First-principles data

At the harmonic transition-state theory on optB88-vdW//rev-vdW-DF2 level, the reaction Mo(C6H6)(CO)3* + O* → Mo(C6H6)(CO)2* + CO2* on Mo(110) precovered with 9.1 O per nm² (1.75 nm² cell) (remark: the same calculation in rev-vdW-DF2 missed its lab check on clean surfaces' barriers; the barrier may be far too high, as the path may not begin at the reactant's lowest pose; may be too fast, as any rise to the separated fragments isn't counted) shows a base-10 logarithm of the per-site forward rate constant in s⁻¹ at 200 °C and unit coverages of -34.4, a base-10 logarithm of the per-site forward rate constant in s⁻¹ at 300 °C and unit coverages of -26.1 and a base-10 logarithm of the per-site forward rate constant in s⁻¹ at 400 °C and unit coverages of -20.3.
According to r2SCAN+rVV10, the etch step (*O)3SiF + HCl(g) + NH3(g) → (*O)2SiClF + *OH + NH3(g) (HCl breaking the Si-O back bond, with NH3 as the proton's relay) on α-cristobalite SiO2(101) with 4.9 single silanols per nm² (1.63 nm² cell) (remark: not checked against measurements; a better way to the gas may need less; the product is barely a minimum) has a desorption energy E_des of the volatile product of 0.62 eV.
According to LDA, Sr-doped polar orthorhombic (Pca2_1) Hf0.5Zr0.5O2 with Sr on 3.12% of cation sites, compensating vacancies on 1.56% and uncompensated vacancies on 3.12% of the O sites (σ = 0, Zr16Hf15SrO61 SQS (one configuration), monodomain, direction 1 = longest axis, direction 3 = +P defined from the fluorite structure) (remark: not checked against measurements) has a stiffness tensor element c11 of 382 GPa, a stiffness tensor element c22 of 379 GPa, a stiffness tensor element c33 of 361 GPa, a stiffness tensor element c23 of 133 GPa, a stiffness tensor element c13 of 132 GPa and a stiffness tensor element c12 of 160 GPa.
At the harmonic transition-state theory on rev-vdW-DF2 level, the reaction WOF* → WF* + O* on Si-terminated tetragonal WSi2(112) precovered with 9.6 F per nm² (1.24 nm² cell) (remark: this method missed its lab check on clean surfaces' barriers; the surface itself rearranges; the barrier may be too high, as the path starts above the reactants' lowest state; may include a further rebuilding of the surface) shows a log10 of the site-normalized backward rate constant in s⁻¹ at unit coverages, 300 °C of 0.1.
At the r2SCAN ΔSCF on HSE06 geometries level, an O atom (bonded to 1 Si at 1.64 Å and 2 Ga at 1.95 to 2.10 Å; 2.1 Å from the defect's centre; 0.6 Å into the amorphous SiO2 from the interface at the metal face (0001) of Al0.25Ga0.75N) at a Ga dangling bond (backed by three N) (charge +1; 0.7 Å into the Al0.25Ga0.75N from the interface at the metal face (0001) of Al0.25Ga0.75N) in a stack of SiO2 on the polar faces of Al0.25Ga0.75N (remark: atoms' shifts narrowly missed their lab check; one small model of the interface) shows an O 1s binding energy shift relative to the average inside the defect-free amorphous SiO2 of -0.23 eV.
At the r2SCAN level, an In atom (bonded to 5 O; 3.01 Å from the defect) at an O vacancy holding one H (charge +1; as H on metal; the missing O was bonded to 3 In and 1 Zn; nearest metals In at 2.2 Å, In at 2.5 Å, Zn at 2.5 Å, In at 2.5 Å and In at 3.0 Å) in amorphous InGaZnO_x (In/Ga/Zn molar ratio 1/3/6) (remark: not checked against measurements; a learned potential made the glass; without the cell's charged background, about 0.2 eV higher per unit of positive charge; with the core hole its sign may differ) shows an In 1s XPS binding energy shift (initial-state approximation) referenced to the mean of all In sites in the defect-free film of -0.19 eV and an initial-state ΔBE(In 1s) vs. the same atom without the defect of -0.13 eV.
According to PBEsol ΔSCF on HSE06 geometries, a Ga atom (bonded to 1 H at 1.83 Å and 4 N at 1.97 to 2.03 Å; bonded to the added H; 3.5 Å into the GaN from the interface at the Ga face (0001) of GaN) at interstitial H (charge -1; 2.9 Å into the GaN from the interface at the Ga face (0001) of GaN) in a stack of coherently strained Al0.25Ga0.75N on GaN(0001) (remark: atoms' shifts narrowly missed their lab check; one small model of the interface; the alloy is an ordered stand-in) has a Ga 2p CLS vs. the same atom with the defect absent of -0.67 eV, an initial-state Ga 2p binding energy shift relative to the same atom in the defect-free structure of -0.65 eV and a core-hole screening contribution to the Ga 2p shift with respect to the same atom in the absence of the defect of -0.02 eV.
At the HSE06 level, a Zn atom (bonded to 4 O at 1.94 to 2.04 Å; 3.0 Å from the defect's centre; 6.7 Å into the amorphous InGaZnO4 from the other interface) at an O vacancy with added 2 H (charge +4; 6.3 Å into the amorphous InGaZnO4 from the interface) in a stack of a-Al2O3/a-InGaZnO4 stack (remark: one small model of the interface; includes a wider rearrangement of the stack; an unsure alignment; the passivant doesn't stay bonded at the defect) shows a ground-state intrinsic atomic orbital charge q_IAO of Zn of 1.51 e.
According to ωB97X-D3(BJ), the pre-reactive complex for the protonolysis reaction IrCl(CO)3 + H2O2 → Ir(OOH)(CO)3 + HCl in the gas phase (singlet state) has a molar entropy at 298 K and 1 bar referenced to the isolated reactants of -134.4 J/(mol K) and a Hirshfeld group charge Q of the atoms originating from the first reactant of 0.05 e.
At the r2SCAN level, an extra H atom in amorphous TaC (in one cell, at the highest saddle of the easiest endless path, with nearby atoms C 1.41, Ta 1.94, Ta 1.95, Ta 2.36 Å away) (remark: a learned potential made the glass) shows a Bader atomic charge q(H) of -0.24 e, an approximate partial volume of H of 3.7 Å³ and a maximum host-atom displacement (C atom) of 0.46 angstrom.
At the r2SCAN level, an I interstitial defect (I_i) in cubic Al in Fm-3m, no. 225 (minimum-energy I_Al kick-out configuration, I adjacent to 13 Al, Al host atoms displaced from lattice sites) shows a smallest ħω of the three localized I modes in a rigid host lattice of 13 meV, an I LVM energy (middle of 3 modes, fixed host) of 13 meV and a highest vibrational mode energy ħω of I (host atoms fixed) of 13 meV.
According to B3LYP-D4/C-PCM with no outer waters, the aqueous species Cr(C2H3O2)2(H2O)4⁺ (octahedral, quartet, ligand bound by 2 carboxyl O; ligand, in any protonation state: acetate) has a maximum harmonic vibrational wavenumber of 3796 cm^-1.
At the HSE06 level, a Si antisite on the C site adjacent to an O interstitial defect (Si_C–O_i) in 4H-SiC in P63mc, no. 186 (4H polytype, charge -1, spin 1/2, on the hexagonal site of C, about Cs symmetry, nucleus: O with 4 Si at 1.82 to 1.90 Å, part of the defect, 1.82 Å from the atom with the most spin) (remark: this charge is never the stable one) shows a site-projected net spin of p character (PAW sphere) of 0.122 electrons.
At the r2SCAN level, C on O's site in bixbyite In2O3 in Ia-3 (net spin 1 μB at charge +3 and 0 μB at charge +2) (remark: it has rearranged away from the named sites; a lower state was found; one charge is never the lowest (negative U); from an extrapolated curve; such values missed their lab check) shows a Franck–Condon shift dFC in charge state +2, from the geometry of charge state +3 of 0.86 eV and a Huang–Rhys factor for lattice relaxation after the charge-state change +3 → +2, evaluated in charge state +2 of 43.
At the r2SCAN on HSE06 geometries level, Cl at the O position adjacent to Nb at the Zr position (Cl_O–Nb_Zr) in monoclinic ZrO2 (charge -1, spin 1/2, on the O site with 3 Zr at a mean 2.09 Å, about C1 symmetry, nucleus: Zr with 6 O at 2.03 to 2.26 Å and 1 Cl at 2.61 Å, 3.62 Å from the atom with the most spin) (remark: not checked against measurements; the sign means little, as η is near 1) shows a ⁹¹Zr quadrupole coupling constant CQ of -36.0 MHz.
At the r2SCAN+rVV10 level, the reaction Si-O + HBr → Si-Br + H-O of one molecule with one Si-O bond in amorphous Si4O5N2 (at one 1.61 Å bond picked as typical, with the attacked Si bonded to 3 O and 1 N, and the leaving O to 2 Si at an angle of 149° to the bond) (remark: this method missed its lab check on reaction energies; a learned potential made the glass; the attacked bond doesn't fully break) shows an E(product) − E(empty glass) − E(free molecule) of 1.91 eV.
According to PBEsol, Te at the As position adjacent to the As vacancy (Te_As–V_As) in GaAs (at the lowest point of the migration energy curve) (remark: a rival form or path lies close; the same calculation in r2SCAN missed its lab check) has a charge-state -2 relaxation volume, Fermi level pinned to the valence band edge of -4.8 Å³ and a relaxation volume for q = -2, EF at the CBM of -39.0 Å³.
At the r2SCAN+rVV10 with PBEsol's Born charges and ε∞ level, perovskite SrZrO3 with 1 Mg for Zr and 2 La for Sr in 8 formula units (lowest arrangement found, stress-free, space group P1, pseudocubic axes a ≤ b ≤ c, single domain at 0 K and fixed strain) (remark: not checked against measurements; the cell is polar, so this may be a frozen ferroelectric's response) shows a relative permittivity εr in the a direction from the D–E chord between ±1 MV/cm of 32.0, an electric-field-induced polarisation at 1 MV/cm along the stiffer of the ±a directions of 2.74 μC cm⁻², an energy storage density at 1 MV/cm along the a axis, in the stiffer sense of 1.36 J/cm³, a ΔPa at E = 1 MV/cm (softer polarity) of 2.74 μC cm⁻² and an energy storage density (ESD) at 1 MV/cm in the softer of the ±a directions of 1.37 J/cm³.
According to rev-vdW-DF2, the reaction MoHCp2* → MoCp2* + H* on Si-terminated Mo5Si3(110) (remark: this method missed its lab check) has an activation barrier relative to the adsorbed reactant of 0.60 eV.
According to r2SCAN molecular dynamics, the recoil ejection of WH from the surface of initially bare W(110), then modified (added H: 28.3 per nm²) (kick along the outward normal to the group WH as a whole, which has 10 W-W and 4 W-H bonds to the surface and whose W lies 1.73 Å below the highest atom, 0.85 nm² cell at 0 K, one trajectory after a recoil of 11.28 eV) has a net potential-energy increase ΔEp after 16.19 fs of 1.12 eV, a net potential-energy increase ΔEp after 31.8 fs of 2.60 eV, a net potential-energy increase ΔEp after 50.73 fs of 4.43 eV, a net potential-energy increase ΔEp after 71.3 fs of 5.50 eV, a net potential-energy increase ΔEp after 96.99 fs of 6.58 eV and a net potential-energy increase ΔEp after 130.39 fs of 8.01 eV.
According to r2SCAN+rVV10, Ru(10-10) slab, initially bare, with N surface coverage of 1.1 atoms per square nanometre (A = 0.92 nm² per surface cell) (remark: r2SCAN+rVV10's magnetism here may be an artefact) has a number of broken back bonds per cell of 0.
At the LC-ωPBE-D3(BJ)/SMD//B3LYP-D4 level, the reaction of the SiCN model cluster Si(CH3)3-NHSiH3 with HF2⁻ and NH4⁺ in water that breaks the Si–N bond (direct reaction with 1 M pre-associated etchant without forming an adduct, 3 extra explicit solvent waters) (remark: this method missed its lab check; ωB97M-V's Si-N barriers are far below those from measured etch rates) shows an overall free-energy barrier ΔG‡ (25 °C, largest climb from the reactants or any earlier minimum) of 60.0 kJ mol⁻¹ and a log₁₀(k_TST/s⁻¹) per bond (25 °C, [preassociated etchant] = 1 M) of 2.3.
According to HSE06 on r2SCAN geometries, an In atom (bonded to 5 O; to 4 O without the defect; 3.26 Å from the defect) at an O vacancy (charge +2; the missing O was bonded to 1 In and 3 Zn; nearest metals Zn at 1.8 Å, In at 2.5 Å, Zn at 2.5 Å, Zn at 2.6 Å and In at 3.3 Å) in amorphous indium zinc oxide with an atomic In:Zn ratio of 1:2 (remark: such values missed their lab check, which had only other elements; a learned potential made the glass; includes a lasting rearrangement of the glass) has a ¹¹⁵In NMR quadrupolar coupling parameter C_Q of -231 MHz.
At the ωB97M-V/SMD//B3LYP-D4 level, the cleavage of the Si–O bond in the Al silicate model cluster Si(OH)3-OAl(OH)2(H2O) by aqueous H3PO4 (3 additional explicit water molecules, 1 M etchant, associative mechanism) (remark: this method missed its lab check; the metal has fewer neighbors than in many solids, so may react far more easily than its film; the metal may hold too few waters; forms with a further bridge, which can be much lower, were left out) shows an in vacuo electronic energy contribution to the free energy of activation at 25 °C of -130.0 kJ mol⁻¹, an implicit solvation term in ΔG‡ (25 °C) of 192.5 kJ mol⁻¹, a ZPE contribution to ΔG‡ at 25 °C of -2.2 kJ mol⁻¹, a ΔH_therm contribution to ΔG‡(25 °C) of -1.9 kJ mol⁻¹ and a −TΔS contribution to ΔG‡ at 25 °C of 3.6 kJ mol⁻¹.
According to ωB97M-V/SMD//B3LYP-D4, the aqueous oxidation of the Si-Ge bond of Si(GeH3)(OH)F-GeH3 (a cluster model of SiGe) by peracetic acid (3 further explicit waters, etchant at 1 mol/L, multistep oxidation) (remark: this method missed its lab check) has a Gibbs free energy of the reactant complex relative to the separated reactants at 25 °C of 20.5 kJ mol⁻¹, a Gibbs free energy of the first transition state (Si-O bond formation and H transfer) relative to the separated reactants at 25 °C of 47.9 kJ mol⁻¹, a ΔG(separated reactants → intermediate adduct) at 25 °C of 41.6 kJ mol⁻¹, a TS2 free energy at 25 °C referenced to infinitely separated reactants (Ge-O bond making, Si-Ge and O-O bond breaking) of 65.6 kJ mol⁻¹ and a relative Gibbs energy of the post-reaction complex (25 °C, separated reactants as zero) of -460.7 kJ mol⁻¹.
According to r2SCAN+rVV10 on rev-vdW-DF2 geometries, an ordered monolayer of the thiol C4H10S (R-SH → RS* + ½ H2, R = butyl) on bare β-Mo2N-type tetragonal W2N(001) (remark: this kind of calculation missed its lab check) has a surface coverage giving the lowest energy per molecule, out of 3.64 and 5.46 of 3.64 molecules/nm².
At the HSE06-D3(BJ)//r2SCAN+rVV10 level, the reaction Ge-H* + Ti(NMe2)4 → Ge-Ti(NMe2)3* + HNMe2 (ligand exchange on a hydrogen-ended surface) on Ge(100) (2×1) surface with two H per dimer, one on each dimer atom (lateral cell area of 1.28 nm²) (remark: not checked against measurements) shows an E_ads before reaction (negative = bound) of -0.80 eV, a ΔE_rxn from the separated reactants to the separated products of -0.73 eV, a reaction energy excluding product desorption (separated reactants to adsorbed products) of -0.89 eV and an energy of desorption of the gaseous product of 0.17 eV.
At the rev-vdW-DF2 level, the reaction H2O* + I* → HI* + OH* on Mo/Si-terminated tetragonal MoSi2(110) (remark: this method missed its lab check) shows a ΔE‡ from the separately adsorbed reactants of 0.87 eV.
At the HISS level, Si on Ga's site next to a vacancy of Ga in wurtzite GaN in P63mc (net spin 1 μB at charge +1 and 2 μB at charge 0) (remark: the spin is unsure; may be a broken-symmetry spin state; the carrier's state changes on the way, so the curve is extrapolated; from an extrapolated curve; such barriers missed their lab check, and real ones can be far lower) shows a classical electron-capture energy barrier from the crossing of the configuration-coordinate curves, initial charge +1 of 1.31 eV.
At the r2SCAN level, an O atom (bonded to 1 In, 1 Ga and 1 Zn; 2.79 Å from the defect) at an O vacancy (charge +2; the missing O was bonded to 2 In and 1 Ga; nearest metals Ga at 2.0 Å, In at 2.4 Å, In at 2.4 Å, Zn at 3.1 Å and Ga at 3.3 Å) in amorphous In-Ga-Zn oxide (In:Ga:Zn = 2:1:2) (remark: such values missed their lab check; a learned potential made the glass) shows a ¹⁷O quadrupole coupling constant (C_Q) of 5.47 MHz and an electric-field-gradient (EFG) asymmetry η of 0.58.
According to harmonic transition-state theory on RPBE//rev-vdW-DF2, the reaction Rh(EtCp)(cod)* + O* → Rh(cyclo[CCH2CH2CHCHCH2CH2CH])(EtCp)* + OH* on Rh(100) (cod: 1,5-cyclooctadiene) (remark: an adsorbed state has a lower form, perhaps behind a barrier) has a base-10 logarithm of the per-site forward rate constant in s⁻¹ at 200 °C and unit coverages of 0.4, a base-10 logarithm of the per-site forward rate constant in s⁻¹ at 300 °C and unit coverages of 2.5 and a base-10 logarithm of the per-site forward rate constant in s⁻¹ at 400 °C and unit coverages of 3.9.
According to PBE0-D3(BJ) on r2SCAN+rVV10 geometries, the reaction Si-O + CH3OH → Si-OCH3 + H-O of one molecule with one Si-O bond in organosilica glass (SiCOH) with Si:CH3 = 3:1 (model composition Si30C10O55H30) (one bond chosen as representative, 1.6 Å long, coordination 4 O at the attacked Si and 2 Si at the leaving O, angle at that O 147°) (remark: not checked against measurements; the glass is a bond-switching model) has an initial-state energy (molecule next to the bond) referenced to the free gas and the bare glass of -0.28 eV.